Computed values

- Ti₂N₂BrCl (space group Pmm2): r2SCAN+rVV10 electrons per atom (filled shells, Cl 3p) 5.4, band centre from the valence band top (filled shells, Cl 3p) -3.02 eV
- Zr3NbN3 (space group Cmcm): r²SCAN electrons per atom (filled shells, Zr 4d) 2.6, band centre from the Fermi level (filled shells, Zr 4d) -3.45 eV, electrons per atom (filled shells, Nb 4d) 3.8, band centre from the Fermi level (filled shells, Nb 4d) -2.40 eV, electrons per atom (filled shells, N 2p) 4.1, band centre from the Fermi level (filled shells, N 2p) -5.23 eV
- C₃₀H₁₄F₁₀ (space group P1̄): r2SCAN+rVV10 electrons per atom (filled shells, C 2p) 2.6, band centre from the valence band top (filled shells, C 2p) -5.85 eV, electrons per atom (filled shells, H 1s) 0.7, band centre from the valence band top (filled shells, H 1s) -6.59 eV, electrons per atom (filled shells, F 2p) 5.0, band centre from the valence band top (filled shells, F 2p) -7.39 eV
- N₃H₁₀PO₂S (space group P1̄): r2SCAN+rVV10 electrons per atom (filled shells, P 3p) 1.3, band centre from the valence band top (filled shells, P 3p) -5.33 eV, electrons per atom (filled shells, O 2p) 5.0, band centre from the valence band top (filled shells, O 2p) -3.17 eV, electrons per atom (filled shells, N 2p) 4.3, band centre from the valence band top (filled shells, N 2p) -6.87 eV
- Pd₉BaGe₂ (space group I4₁/amd): r²SCAN electrons per atom (filled shells, Ba 5p) 6.0, band centre from the Fermi level (filled shells, Ba 5p) -13.03 eV, electrons per atom (filled shells, Pd 4d) 9.4, band centre from the Fermi level (filled shells, Pd 4d) -2.72 eV, electrons per atom (filled shells, Ge 4s) 1.5, band centre from the Fermi level (filled shells, Ge 4s) -9.17 eV
- La3CuZn (space group Cmcm): r²SCAN electrons per atom (filled shells, La 5d) 2.4, band centre from the Fermi level (filled shells, La 5d) -1.42 eV, electrons per atom (filled shells, La 4f) 0.1, band centre from the Fermi level (filled shells, La 4f) -1.02 eV, electrons per atom (filled shells, Cu 3d) 9.7, band centre from the Fermi level (filled shells, Cu 3d) -2.88 eV
- Pt₂Sc₆O (space group P2₁/c): r²SCAN electrons per atom (filled shells, Sc 3d) 1.8, band centre from the Fermi level (filled shells, Sc 3d) -1.86 eV, electrons per atom (filled shells, Pt 5d) 8.9, band centre from the Fermi level (filled shells, Pt 5d) -3.92 eV, electrons per atom (filled shells, O 2p) 5.0, band centre from the Fermi level (filled shells, O 2p) -6.72 eV
- Al₁₁NiTi₄ (space group P4mm): r²SCAN electrons per atom (filled shells, Ti 3d) 3.1, band centre from the Fermi level (filled shells, Ti 3d) -1.77 eV, electrons per atom (filled shells, Ni 3d) 8.8, band centre from the Fermi level (filled shells, Ni 3d) -2.25 eV, electrons per atom (filled shells, Al 3p) 2.2, band centre from the Fermi level (filled shells, Al 3p) -3.82 eV